Calculated properties

r²SCAN gives Sr2Nb2O7 (Cmc21) a net magnetic moment of 0.00 μB/atom.

r²SCAN gives Mg2PdO4 (Imma) a net magnetic moment of 0.00 μB/atom.

r²SCAN predicts that Li3Cu2P2 (P63mc) has a net magnetic moment of 0.00 μB/atom.

r²SCAN predicts that NiZnAs (F-43m) has a net magnetic moment of 0.00 μB/atom.

HSE06 predicts that Rb2NaP (Cmcm) has a net magnetic moment of 0.00 μB/atom.

r2SCAN+rVV10 gives Ac2Al2I (P63/mmc) a net magnetic moment of 0.00 μB/atom.

PBEsol gives CaMgZr2N4 (R-3m) a net magnetic moment of 0.00 μB/atom.

HSE06 gives CsGeI3 (R3m) a net magnetic moment of 0.00 μB/atom.

r²SCAN gives Ba2AcNb7O17 (P2/m) a net magnetic moment of 0.00 μB/atom.

r²SCAN gives Li2Cd2W2O9 (P-3c1) a net magnetic moment of 0.00 μB/atom.

r²SCAN predicts that LiAg2 (P6/mmm) has a net magnetic moment of 0.00 μB/atom.

r²SCAN predicts that LaTaON2 (Pm) has a net magnetic moment of 0.00 μB/atom.

r²SCAN gives RbPb(CO3)Cl (P-6m2) a net magnetic moment of 0.00 μB/atom.

r2SCAN+rVV10 gives ordered LiBr0.75Cl0.25 (I-42m) a net magnetic moment of 0.00 μB/atom.

r²SCAN predicts that CaPbO3 (C2/m) has a net magnetic moment of 0.00 μB/atom.

r²SCAN gives Ge2TeO6 (P-31m) a net magnetic moment of 0.00 μB/atom.